With r2SCAN, we obtain for amorphous Co64P25Fe11 (remark: a learned potential made the glass) a density of 7.757 g/cm³, a mean coordination of 11.7, a mean bond length of 2.478 Å and a formation energy of -0.171 eV/atom.